Calculated properties

With PBE0-D3(BJ)/SMD//B3LYP-D4, we obtain for scission of the hafnium–oxygen bond of Hf(OH)3-OY(OH)2(H2O), a cluster model of doped or mixed HfO2, by HCl in water (3 more waters included explicitly, 1 mol dm⁻³ etchant with its components already associated, metal first takes up the new ligand) (remark: this method missed its lab check; the change with temperature is unreliable; the metal has fewer neighbors than in many solids, so may react far more easily than its film; the metal may hold too few waters; ωB97M-V's barriers on metals are below measured ones; forms with a further bridge, which can be much lower, were left out) a log10 of the Eyring rate per bond in s⁻¹ (80 °C, 1 mol/L of preassociated etchant) of 4.6. Calculations on the aqueous cleavage of the Si-Ge bond of Si(OH)-Ge at a corner of a ten-atom cage cut from silicon and capped with H, as on a (111) face, with Si elsewhere (a cluster model of SiGe) by HF (associative attack at 1 molar etchant, with 3 more water molecules included explicitly) with LC-ωPBE-D3(BJ)/SMD//B3LYP-D4 (remark: this method missed its lab check; the change with temperature is unreliable; rough, as its top isn't a saddle; ωB97M-V's barriers for Ge and SiGe are far above those from measured etch rates) yield a log10 of the Eyring rate per bond in s⁻¹ (80 °C, 1 mol/L of etchant) of -1.7. With ωB97M-V/C-PCM//B3LYP-D4, we obtain for the aqueous cleavage of the Mo-O bond of MoO2(OH)-OMoO2OH (a cluster model of MoO3) by HF (3 further explicit waters, etchant at 1 mol/L, a path on which the metal first binds the new group) (remark: this method missed its lab check; the change with temperature is unreliable; the metal has fewer neighbors than in many solids, so may react far more easily than its film; the metal may hold too few waters; ωB97M-V's barriers on metals are below measured ones; forms with a further bridge, which can be much lower, were left out) a log10 of the Eyring rate per bond in s⁻¹ (80 °C, 1 mol/L of etchant) of 6.3. With ωB97M-V/C-PCM//B3LYP-D4, we obtain for the aqueous cleavage of the Si-O bond of Si(CH3)(OH)2-OH (a cluster model of a low-k organosilicate) by water (helped by H3PO4) (3 further explicit waters, etchant at 1 mol/L, associative path) (remark: this method missed its lab check; the change with temperature is unreliable) a log10 of the Eyring rate per bond in s⁻¹ (80 °C, 1 mol/L of etchant) of -2.2 and a log10 of the Eyring rate per bond in s⁻¹ (160 °C, 1 mol/L of etchant) of -1.4. Calculations on the oxidation of the Si–H bond in the silicon cluster model Si(SiH3)3–H by HO2⁻ in aqueous solution (2 additional explicit water molecules, 1 M etchant, stepwise oxidation) with LC-ωPBE-D3(BJ)/SMD//B3LYP-D4 (remark: this method missed its lab check; the change with temperature is unreliable) yield a log10 of the Eyring rate per bond in s⁻¹ (80 °C, 1 mol/L of etchant) of -7.4. With DLPNO-CCSD(T)/CBS//B3LYP-D4 plus ωB97M-V/SMD solvation, we obtain for the Si-C bond of SiF3-CH2NH2 cleaved by water in aqueous solution (a cluster model of an as-made or plasma-treated low-k film) (pure water, 3 explicit water molecules added, via the associative pathway) (remark: this method missed its lab check; the change with temperature is unreliable) a log10 of the Eyring rate per bond in s⁻¹ (80 °C, in pure water) of -8.5 and a log10 of the Eyring rate per bond in s⁻¹ (160 °C, in pure water) of -4.6. Calculations on HF2⁻ attack on a SiF3-NHBH2 cluster representing SiBN with Si–N bond rupture in aqueous medium (associative attack at 1 molar etchant, with 3 more water molecules included explicitly) with PBE0-D3(BJ)/SMD//B3LYP-D4 (remark: this method missed its lab check; the change with temperature is unreliable; ωB97M-V's Si-N barriers are far below those from measured etch rates) yield a log10 of the Eyring rate per bond in s⁻¹ (80 °C, 1 mol/L of etchant) of 5.4. Calculations on the Si-O bond-breaking step in wet etching of low-k SiCOH (modeled by the Si(CH3)(OH)2-OSiH3 cluster) by aqueous OH⁻ (no explicit water beyond the model, etchant concentration 1 mol·L⁻¹, associative mechanism) with DLPNO-CCSD(T)/CBS//B3LYP-D4 plus ωB97M-V/SMD solvation (remark: this method missed its lab check; the change with temperature is unreliable; with so few waters the barrier may be far off) yield a log10 of the Eyring rate per bond in s⁻¹ (80 °C, 1 mol/L of etchant) of 3.8. Calculations on the aqueous cleavage of the Si-As bond of SiH2(OH)-AsH2 (a cluster model of arsenic-doped silicon) by HF with H3O⁺ (1 M pre-complexed etchant, +3 explicit H2O, associative route) with LC-ωPBE-D3(BJ)/SMD//B3LYP-D4 (remark: this method missed its lab check; the change with temperature is unreliable) yield a log10 of the Eyring rate per bond in s⁻¹ (80 °C, 1 mol/L of preassociated etchant) of 3.7. Calculations on Si–N bond rupture upon H3PO4 attack on the silicon nitride model compound Si(NH2)2(OH)-NHSiH3 in aqueous media (associative attack at 1 molar etchant, with 6 more water molecules included explicitly) with PBE0-D3(BJ)/SMD//B3LYP-D4 (remark: this method missed its lab check; the change with temperature is unreliable; probably overstates the barrier, as another protonated group would leave first; another path, with a much lower barrier, may be taken instead; ωB97M-V's Si-N barriers are far below those from measured etch rates) yield a log10 of the Eyring rate per bond in s⁻¹ (80 °C, 1 mol/L of etchant) of 5.8 and a log10 of the Eyring rate per bond in s⁻¹ (160 °C, 1 mol/L of etchant) of 7.4. Calculations on the aqueous cleavage of the Sn-O bond of Sn(OH)3-OSn(OH)3 (a cluster model of SnO2) by HF (6 further explicit waters, etchant at 1 mol/L, a path on which the metal first binds the new group) with PBE0-D3(BJ)/SMD//B3LYP-D4 (remark: this method missed its lab check; the change with temperature is unreliable; the vibrations don't confirm a saddle; the metal has fewer neighbors than in many solids, so may react far more easily than its film; the metal may hold too few waters; ωB97M-V's barriers on metals are below measured ones; forms with a further bridge, which can be much lower, were left out) yield a log10 of the Eyring rate per bond in s⁻¹ (80 °C, 1 mol/L of etchant) of 5.6. With r2SCAN-D4/SMD//B3LYP-D4, we obtain for the aqueous cleavage of the Ge-O bond of Ge(GeH3)3-OH (a cluster model of germanium) by acid hydrolysis with H3O⁺ (associative attack at 1 molar etchant, with 3 more water molecules included explicitly) (remark: this method missed its lab check; the change with temperature is unreliable; the vibrations don't confirm a saddle) a log10 of the Eyring rate per bond in s⁻¹ (80 °C, 1 mol/L of etchant) of 6.7 and a log10 of the Eyring rate per bond in s⁻¹ (160 °C, 1 mol/L of etchant) of 6.0. With r2SCAN-D4/SMD//B3LYP-D4, we obtain for the aqueous oxidation of the Si-Ge bond of SiH(OH)2-GeH3 (a cluster model of SiGe) by H2O2 with NH3 (3 further explicit waters, etchant at 1 mol/L, its parts already together, multistep oxidation) (remark: this method missed its lab check; the change with temperature is unreliable; ωB97M-V's barriers for Ge and SiGe are far above those from measured etch rates) a log10 of the Eyring rate per bond in s⁻¹ (80 °C, 1 mol/L of preassociated etchant) of 6.3. With r2SCAN-D4/SMD//B3LYP-D4, we obtain for the combined attack of HF and H3O⁺ in water that cleaves the Sn–N bond of the oxidized tin nitride surface model SnF3-NHSn(OH)3 (3 more waters included explicitly, 1 mol dm⁻³ etchant with its components already associated, metal first takes up the new ligand) (remark: this method missed its lab check; the change with temperature is unreliable; the metal has fewer neighbors than in many solids, so may react far more easily than its film; the metal may hold too few waters; ωB97M-V's barriers on metals are below measured ones; forms with a further bridge, which can be much lower, were left out) a log10 of the Eyring rate per bond in s⁻¹ (80 °C, 1 mol/L of preassociated etchant) of -0.4. Calculations on the NH3-assisted Ge-Si hydrolysis step in aqueous etching of SiGe (modeled by the GeH(OH)2-SiH3 cluster) (associative attack at 1 molar etchant, with 3 more water molecules included explicitly) with PBE0-D3(BJ)/SMD//B3LYP-D4 (remark: this method missed its lab check; the change with temperature is unreliable; ωB97M-V's barriers for Ge and SiGe are far above those from measured etch rates) yield a log10 of the Eyring rate per bond in s⁻¹ (80 °C, 1 mol/L of etchant) of -5.6. Calculations on water-induced Sn–O bond scission in aqueous Sn(OH)3-OSn(OH)3 (a molecular model of SnO2) (4 extra explicit H2O, pure water, hydrolysis reaction) with r2SCAN-D4/SMD//B3LYP-D4 (remark: this method missed its lab check; the change with temperature is unreliable; the metal has fewer neighbors than in many solids, so may react far more easily than its film; the metal may hold too few waters; ωB97M-V's barriers on metals are below measured ones; forms with a further bridge, which can be much lower, were left out) yield a log10 of the Eyring rate per bond in s⁻¹ (80 °C, in pure water) of 7.1 and a log10 of the Eyring rate per bond in s⁻¹ (160 °C, in pure water) of 8.2.